formula  space group  functional  result
Ac2MgSnO6  P2_1/c  r²SCAN  mean electron effective mass 0.41 m_e
SnTe2  I-42d  r2SCAN+rVV10  electron mass (in the ab plane) 0.36 m_e; electron mass (along c) 0.56 m_e